DFT results

interstitial H in amorphous InGaZnO4, charge 0, with H bonded to Zn at 1.61 Å, In at 1.98 Å, and 2.42 Å from the nearest O by DFT-r2SCAN (remark: a learned potential made the glass) → net atomic charge of H from Bader analysis -0.27 e
amorphous SiO2 with 4.1 OH per nm², reaction O-[C3H9Si]* + HfCpCl3 → O-Hf(C5H5)Cl2* + [C3H9Si]Cl (HfCpCl3 = trichloro(cyclopentadienyl)hafnium) at a full inhibitor layer of (dimethylamino)trimethylsilane (bound by SiMe3(NMe2) + H* → SiC3H9* + C2H7N; 2.8 per nm²), 1.45 nm² cell by rev-vdW-DF2//r2SCAN+rVV10 (remark: not checked against measurements; one patch of a glass that a learned potential made; the slab has a lower form) → E_TS − E(separated reactants) 1.52 eV, energy barrier with respect to the adsorbed state 2.01 eV, E(adsorbed products) − E(separated reactants) 0.37 eV, overall reaction energy, separated reactants to separated products 0.31 eV